formula; space group; system; functional; remark; log₁₀(N_vac/N_host) for a trapped P fraction of 0.5 at T = 100 °C; log₁₀(N_vac/N_host) for a trapped P fraction of 0.5 at T = 400 °C; log₁₀(N_vac/N_host) for a trapped P fraction of 0.5 at T = 800 °C
cubic AlMo3; Pm-3n; P bound to the Mo vacancy; RPBE on rescaled r2SCAN geometries; not checked against measurements; -84.6; -47.3; -29.9
HfN; Fm-3m; P trapped at a vacancy of N; r²SCAN; "not checked against measurements; the small cell strains the interstitial, raising its energy"; -78.0; -43.0; -26.7
tetragonal AlTiN2; I4_1/amd; P bound to the Ti vacancy; PBEsol on rescaled r2SCAN geometries; "not checked against measurements; the small cell strains the interstitial, raising its energy; the lone vacancy reconstructs, with one Al atom moved from its own site to a site of Ti"; -62.3; -34.7; -21.9
NbAl3; I4/mmm; P trapped at a vacancy of Nb; PBEsol on rescaled r2SCAN geometries; not checked against measurements; -50.7; -28.3; -17.8
tetragonal Al3Ti; I4/mmm; P bound to the Ti vacancy; PBEsol on rescaled r2SCAN geometries; not checked against measurements; -34.1; -19.5; -12.7
cubic TiN; Fm-3m; P bound to the N vacancy; r²SCAN; "not checked against measurements; the small cell strains the interstitial, raising its energy"; -93.4; -51.4; -31.9
cubic CoSi; P2_13; P bound to the Si vacancy; r2SCAN+rVV10 on rescaled r2SCAN geometries; not checked against measurements; -112.8; -62.5; -39.2